First-principles data

| formula | method | remark | segregation energy relative to the most stable site in bulk Cu (negative = favourable) [eV] |
|---|---|---|---|
| diffusion of oxygen along a Σ7 (321)[-111] symmetrical tilt grain boundary in face-centered cubic copper | RPBE | the same calculation in r2SCAN missed its lab check | -0.78 |